Computed values

At the r2SCAN meta-GGA level, the BaIn2Ge6As2(0001) surface (P6_3/mmc) shows a surface energy σ of 0.85 J m⁻².
At the r²SCAN+rVV10 level, the Ba2Bi(112) surface (I4/mmm) shows a surface energy σ of 0.51 J m⁻².
At the r2SCAN meta-GGA level, the TiMnCo4Ge2(312) surface (P4/mmm) shows a surface energy σ of 2.39 J m⁻².
According to r2SCAN meta-GGA, the Ba2ZnAs2(100) surface (Ibam) has a surface energy σ of 0.36 J m⁻².
At the r2SCAN meta-GGA level, the WC-type VN(20-21) surface shows a surface energy σ of 3.25 J m⁻².
At the r2SCAN meta-GGA level, a (111)-oriented surface of V(AsO3)(O2) (Cc) (remark: may be polar) shows a surface energy σ of 0.11 J m⁻².
At the r2SCAN meta-GGA level, the PbHf2O2(001) surface (I4/mmm) shows a surface energy σ of 1.18 J m⁻².
According to r2SCAN meta-GGA, the LaCuS2(01-11) surface (P3m1) (remark: may be polar) has a surface energy σ of 0.40 J m⁻².
According to r²SCAN+U, the La14Cr14O39(100) surface (C2) has a surface energy σ of 1.45 J m⁻².
At the r2SCAN meta-GGA level, the (101) surface of NaFeS2 (I-42d) shows a surface energy σ of 0.47 J m⁻².
According to r²SCAN+U, the (110) surface of FeMoF6 (P4122) has a surface energy σ of 0.41 J m⁻².
According to r2SCAN meta-GGA, the (01-12) surface of La3RhSe2 (P-3m1) has a surface energy σ of 0.63 J m⁻².
According to DFT (PBEsol), the Hf2Ni9Ge(001) surface (P4/mmm) (spin-paired calculation) has a surface energy σ of 2.43 J m⁻².
According to r2SCAN meta-GGA, the MnFe(01-12) surface (R-3m) has a surface energy σ of 1.89 J m⁻².
At the r2SCAN meta-GGA level, the (113) surface of NiPd5P (P4/mmm) shows a surface energy σ of 1.49 J m⁻².
At the r2SCAN meta-GGA level, the Fe4Ir(312) surface (I4/m) shows a surface energy σ of 2.70 J m⁻².
At the r2SCAN meta-GGA level, the B20 NiSi(110) surface (spin-paired calculation) shows a surface energy σ of 1.03 J m⁻².
According to r2SCAN meta-GGA, the Ti8AlC4(310) surface (I4/m) has a surface energy σ of 2.21 J m⁻².
At the r2SCAN meta-GGA level, the (100) surface of AuInSe2 (P42/m) (remark: may be polar) shows a surface energy σ of 0.53 J m⁻².
According to r2SCAN meta-GGA, the C15 CeNi2(311) surface (spin-paired calculation) has a surface energy σ of 1.44 J m⁻².
At the r²SCAN+rVV10 level, the (111) surface of TiMoCo2Si2 (I-42d) (no spin) (remark: may be polar) shows a surface energy σ of 3.04 J m⁻².
At the r2SCAN meta-GGA level, the alpha-Na2PtO3(11-3) surface (remark: may be polar) shows a surface energy σ of 1.47 J m⁻².
At the r2SCAN meta-GGA level, the K4Al3Si3O12(210) surface (P-43n) (remark: perhaps lowered by a distortion) shows a surface energy σ of 0.88 J m⁻².
According to r2SCAN meta-GGA, the cubic ZrOS(210) surface has a surface energy σ of 1.06 J m⁻².